The (1 1 1) surface of lutetium zirconium oxide (Lu2Zr2O7) (C2/m, monoclinic) was studied in r2SCAN, where its valence band maximum below the vacuum level equals 6.33 eV.
Ba5Sb2O2(1 0 2) surface (P4/mmm, tetragonal) was studied in r2SCAN, where its valence band maximum below the vacuum level equals 1.90 eV.
The (1 1 0) surface of gallium bismuth phosphide (Ga2BiP) (I-42d, tetragonal) was studied in r2SCAN+rVV10, where its valence band maximum below the vacuum level equals 4.76 eV.
Within r2SCAN, the (1 1 0) surface of HgB4O7 (mercury tetraborate) (Pmn21, orthorhombic) is found to have a valence band maximum below the vacuum level of 7.26 eV.